DFT results

compound & system & theory & remark & infrared intensity I⊥ (per cell, field perpendicular to the surface plane) [km/mol] \\
\hline
a-SiO2 terminated by OH at an areal density of 4.1 nm⁻² & band of the umbrella of CH3 bonded to N (one mode per cell) at the reacting site after the step (O)2Hf(NEtMe)2* + H2O → (O)2Hf(NEtMe)(OH)* + HNEtMe (earlier: Hf(NEtMe)4 binds at O-H and loses NEtMe as HNEtMe, then the grafted group loses NEtMe as HNEtMe to another O-H), 1.5 nm² supercell & r²SCAN+rVV10 & not checked against measurements; one small patch, and a learned potential made the glass; the product may have lower forms & 0.1 \\